Simulation summary

Q: What does RPBE//rev-vdW-DF2 give for the reaction CH3O* → HCHO* + H* on Si-terminated TaSi2(10-12) (remark: not checked against measurements; the surface itself rearranges)?
A: The reaction energy (each species adsorbed separately) is 0.46 eV.

Q: What does ωB97M-V//r²SCAN+rVV10 give for the ligand transfer O* + NbF5 → O-NbF4* + F*, which hands F to a top Mg atom (originally bonded to 5 O) on clean MgO(100) surface (1.41 nm² supercell) (remark: not checked against measurements; other bonds change too)?
A: The reaction energy (from the separated reactants to the product, at the best site found) is -4.07 eV.

Q: What does r²SCAN with HSE06 band edges give for Mo_Li in ferroelectric LiNbO3 (R3c, #161) (remark: less sure for a partly filled d or f shell; an unsure finite-size correction; a charge may not be stable; the host's gap is unsure)?
A: The transition level above valence band (+4/+3) is 3.00 eV and the transition level below conduction band (+4/+3) is 2.04 eV.

Task: estimate the ωB97M(2)//PBE0-D3(BJ) result for the gas-phase reaction Si(NCO)4 + HF → SiF(NCO)3 + HNCO (remark: not checked against measurements).
Answer: reaction enthalpy at 298 K -47.7 kJ/mol

Q: What does CCSD(T)//ωB97X-D3(BJ) give for the gas-phase dissociative ionization e⁻ + Ta(NtBu)H2 → Ta(NtBu)H + H⁺ + 2 e⁻ (remark: not checked against measurements; a ground state's spin is unsure; lacks the spin-orbit correction)?
A: The thermochemical threshold energy at 0 K is 16.91 eV.

Task: estimate the HSE06 on r²SCAN geometries result for ZnO (P63mc) at a doping level of 1.2×10²¹ cm⁻³ (2.78% substitution of Zn by Ti) (neutral dopants arranged periodically, fixed undoped r2SCAN cell, without spin-orbit interaction) (remark: not checked against measurements).
Answer: share of the conduction band edge on Ti 0.8 % and spin splitting of the conduction band edge (minority minus majority) 0.099 eV

Q: What does transition-state theory on HSE06-D3(BJ)//r²SCAN+rVV10 give for the reaction [C4H12NSi]* + Ru(tmm)(CO)3 → [C4H12NSi]Ru(tmm)(CO)2* + CO (Ru(tmm)(CO)3 = tricarbonyl(trimethylenemethane)ruthenium) at a full inhibitor layer of bis(dimethylamino)dimethylsilane (bound by SiMe2(NMe2)2 + H* → SiC4H12N* + C2H7N; 0.7 per nm²) on methylated a-SiO2 slab modeling SiOCH, bearing 2.8 Si-CH3 groups and 1.4 OH groups per nm² (10 Pa gas pressure, 1.45 nm² cell) (remark: not checked against measurements; one patch of a glass that a learned potential made; the slab may have a lower form; with estimated vibrations)?
A: The Arrhenius activation energy of desorption of the gaseous product (250 °C) is 0.18 eV and the log10 of the rate constant of desorption of the gaseous product in s⁻¹ (250 °C) is 12.3.

Q: What does ωB97X-D3(BJ) give for gaseous RhCp(PH3) (name: (cyclopentadienyl)(phosphine)rhodium) (remark: a ground state's spin is unsure)?
A: The Hirshfeld charge on the Rh atom is 0.12 e, the Hirshfeld charge on the cyclopentadienyl ligand is -0.20 e, the Hirshfeld charge on the phosphine ligand is 0.07 e, the Hirshfeld spin population on the Rh atom is 1.51, the Hirshfeld spin population on the cyclopentadienyl ligand is 0.38 and the Hirshfeld spin population on the phosphine ligand is 0.11.

Task: estimate the r²SCAN+rVV10 result for La,Ge-codoped polar orthorhombic (Pca2_1) ZrO2 with La on 6.25% and Ge on 3.12% of the cation sites and compensating vacancies on 1.56% of the O sites (zero stress, single Zr29La2GeO63 SQS, homogeneous polarization switching via Pbcm, O ions crossing the cation planes).
Answer: volume per cation site (at the transition state) 33.82 Å³ and calculated band gap (at the transition state) 3.8 eV

Q: What does HSE06 on r²SCAN+rVV10 geometries give for ZrO2 (Pca2₁) ((111) film, biaxial strain ε = -2%, uniform switching, oxygen passing through the cation planes via the Pbcm structure)?
A: The calculated band gap (at the transition state) is 5.6 eV.

Task: estimate the r²SCAN+rVV10 result for Sn(NMe2)4 adsorbed on bare rutile SnO2(110) (molecular adsorption, coverage 0.78 nm⁻²).
Answer: net Bader charge on the adsorbate 0.31 e and vacuum level shift on adsorption -1.72 eV

Q: What does PBE0-D3(BJ) on r²SCAN+rVV10 geometries give for the reaction Si-O + H2O → Si-OH + H-O of one molecule with one Si-O bond in HfSiO4 with an amorphous structure (at one 1.65 Å bond between the attacked Si (bonded to 4 O) and the leaving O (bonded to 1 Si and 2 Hf, at 102° and 127° to the bond), selected for its low transition state) (remark: a learned potential made the glass; the highest of 2 saddles; the attacked bond doesn't fully break; a higher saddle may lie on the way)?
A: The calculated gap of the cell at Γ (at the transition state) is 6.90 eV.

Task: estimate the LDA result for Sc-doped wurtzite AlN with Sc on 8.33% of cation sites ((0001) film, +3% epitaxial strain, one Al44Sc4N48 SQS supercell, single-domain state) (remark: not checked against measurements).
Answer: piezoelectric constant d33,f of a clamped film (along its normal) 12.30 pm/V

Task: estimate the RPBE on rescaled r²SCAN geometries result for a free-standing 0.72 nm thick (100) film of cubic NiAl (Pm-3m, #221) (5 atomic layers, Al-terminated on both sides, ordered H adlayer of 6.1 atoms/nm² on the top surface).
Answer: density of states at the Fermi level (per atom of the conductor) 0.457 states/(eV atom)

Task: estimate the HSE06 on r²SCAN+rVV10 geometries result for antipolar orthorhombic (Pbca) ZrO2 with Sc on 6.25% of the cation sites and compensating vacancies on 1.56% of the O sites (clamped to the polar phase's (111) plane at -3% biaxial strain, in its own lowest orientation, one quasi-random Zr30Sc2O63 cell) (remark: not checked against measurements).
Answer: energy relative to the polar Pca21 film -11.2 meV per formula unit

Task: estimate the r2SCAN result for 4H-SiC (P63mc) doped with 3.8×10²⁰ cm⁻³ Ga (0.781% of the Si sublattice) (periodic array of neutral dopants, site beside 4 C (hexagonal), at the undoped r2SCAN lattice, a competing form, moved to the site beside 4 C (quasi-cubic), site symmetry 3m) (remark: not checked against measurements).
Answer: energy relative to the preferred form with site symmetry 3m 0.05 eV, mean nearest-neighbor distance of Ga 1.998 Å, shortest nearest-neighbor distance of Ga 1.986 Å, longest nearest-neighbor distance of Ga 2.002 Å and displacement of Ga from the lattice site 0.02 Å

Task: estimate the r2SCAN result for an O atom (bonded to 1 In, 1 Ga and 1 Zn; 2.95 Å from the defect) at interstitial H (charge -1; as H on metal; nearest metals In at 1.7 Å, Zn at 3.0 Å, Ga at 3.2 Å, Zn at 3.4 Å and Zn at 3.5 Å) in amorphous phase of InGaZnO4 (270 K/ps quench) (remark: not checked against measurements; a learned potential made the glass; usually not the lowest form at this charge; without the cell's charged background, about 0.2 eV higher per unit of positive charge; with the core hole its sign may differ).
Answer: initial-state O 1s binding-energy shift (relative to its element's mean in the defect-free film) -0.24 eV and initial-state O 1s binding-energy shift (relative to the same atom without the defect) -0.33 eV

Task: estimate the ωB97M-V//ωB97X-D3(BJ) result for gaseous Mg(NCO)2 (name: bis(isocyanato)magnesium).
Answer: N 2p share of the orbital emptied by vertical ionization 60 %, O 2p share of the orbital emptied by vertical ionization 36 % and root-mean-square radius of the orbital emptied by vertical ionization 3.1 Å

Task: estimate the scalar-relativistic r²SCAN result for the isolated neutral Mn–Fe diatomic system (lowest electronic state found, unrestricted calculation) (remark: spin-contaminated, so the true ground state's may differ).
Answer: net number of unpaired spins (0.2 Å apart) 1, net number of unpaired spins (0.25 Å apart) 1, net number of unpaired spins (1.6 Å apart) 3 and net number of unpaired spins (1.8 Å apart) 3

Task: estimate the r²SCAN+rVV10//rev-vdW-DF2 result for Al(CH3)3I* → Al(CH3)2I* + CH3* on Cu(111) (remark: this method puts whole depositions too far uphill; an adsorbate has partly split).
Answer: reaction energy (each species adsorbed separately) -0.54 eV

Q: What does ωB97X-D3(BJ) give for gaseous CoBr (name: cobalt monobromide)?
A: The zero-point energy is 0.019 eV and the harmonic wavenumber is 306 cm-1.

Q: What does ωB97M-V/SMD//B3LYP-D4 give for the aqueous oxidation of the Si-H bond of Si(GeH3)(SiH3)2-H (a cluster model of SiGe) by H2O2 (3 further explicit waters, etchant at 1 mol/L, one-step oxidation) (remark: this method missed its lab check; B3LYP-D4 and ωB97M-V disagree, so the saddle may be misplaced; probably too high, as this functional overestimates saddles with a long O-O bond)?
A: The gas-phase electronic part of the Gibbs energy barrier at 25 °C is 105.8 kJ/mol, the continuum solvation part of the Gibbs energy barrier at 25 °C is 33.6 kJ/mol, the zero-point part of the Gibbs energy barrier at 25 °C is -8.2 kJ/mol, the thermal enthalpy part of the Gibbs energy barrier at 25 °C is 1.7 kJ/mol and the entropic (-TΔS) part of the Gibbs energy barrier at 25 °C is 48.1 kJ/mol.

Q: What does scalar-relativistic ωB97M-V give for the isolated neutral S–Y diatomic system (lowest electronic state found, unrestricted calculation) (remark: unlike r2SCAN's)?
A: The net number of unpaired spins (1.2 Å apart) is 1 and the net number of unpaired spins (1.3 Å apart) is 1.

Q: What does RPBE give for the jump of one host Al atom into a neighboring Al vacancy in orthorhombic HfAl (Cmcm, #63) (jump vector (0, 0.14, 0.5) in fractional coordinates, jump length 2.62 Å) (remark: not checked against measurements)?
A: The energy barrier is 0.88 eV.